Computed values

* PbMn2Cl6 [P-31m], (11-20) surface, 9.7 Å film: DFT-LDA electron affinity 4.4 eV
* Pb4Cd2S3Se3 [C2/m], (010) surface plane, 6.2 Å slab: HISS+SOC electron affinity 4.7 eV
* GaAl4P2Sb3 [Cm], (010) surface plane, 8.3 Å slab: r²SCAN+rVV10 electron affinity 4.2 eV
* LiSrBi [Pnma], (100) surface plane, 16.2 Å slab: DFT-LDA electron affinity 3.4 eV
* Zn5S4Te [I-4], (100) surface, 4.3 Å film: GGA-PBEsol electron affinity 3.9 eV
* SrGeV2O8 [C2/m], (100) surface plane, 4.2 Å slab: r²SCAN electron affinity 5.4 eV
* MgAs2O6 [P-31m], (11-20) surface plane, 9.6 Å slab: PBEsol+D3(BJ) electron affinity 5.3 eV
* orthorhombic-I zirconium dioxide, (010) surface plane, 10.0 Å slab: r²SCAN electron affinity 3.3 eV [experiment: ZrO2 (phase not stated): electron affinity 2.5 eV]
* Bi2Sb2S3Te3, Pb_Bi defect in a sheet, substitution level 1/4: HSE12 (remark: doubtful) electron affinity 5.4 eV
* BaVSn2F8 [P-1], (010) surface plane, 5.5 Å slab: HISS electron affinity 1.8 eV
* In3Ga2As3Sb2 [Imm2], (010) surface, 4.3 Å film: r²SCAN electron affinity 4.1 eV
* Rb2PtTe2 [Immm], (100) surface, 4.0 Å film: HISS+SOC electron affinity 3.4 eV
* potassium uranate [I4/mmm], (001) surface plane, 6.6 Å slab: PBEsol+SOC electron affinity 1.9 eV
* SnZnSSe [P3m1], two-dimensional crystal, 2-layer: TASK (remark: doubtful) electron affinity 3.3 eV
* Na2AgCl3 [I4/mmm], (100) surface plane, 7.8 Å slab: N12-SX electron affinity 2.2 eV
* In5P2AsSb2 [Imm2], (100) surface, 6.5 Å film: DFT-LDA electron affinity 4.6 eV
* PbSnSSe [R3m], (11-20) surface plane, 8.4 Å slab: r²SCAN+rVV10 (remark: doubtful: the cells may differ in a second way, such as a distortion that only some of them made, so their differences needn't come from the stated change) electron affinity 3.4 eV
* phosphonium bromide [P4/nmm], two-dimensional crystal, 2-layer: PBEsol+D3(BJ) electron affinity 2.4 eV
* SrAgBi [P4/nmm], (001) surface plane, 7.5 Å slab: r²SCAN+D3(BJ) electron affinity 2.3 eV
* fergusonite lutetium niobate, (010) surface plane, 5.4 Å slab: HSE electron affinity 2.6 eV
* sodium tin bromide, two-dimensional crystal: r²SCAN electron affinity 3.8 eV
* LaBiO4, slab model of the (001) surface, roughly 10 angstroms thick, using the ordered phase's crystallographic axes, outermost oxygen atoms replaced by selenium: HLE16 electron affinity 6.8 eV
* CaAuAs [P63mc], (11-20) surface, 8.8 Å film: DFT-LDA electron affinity 4.0 eV
* Zr4S7Se [Cm], two-dimensional crystal, 2-layer: TASK electron affinity 5.0 eV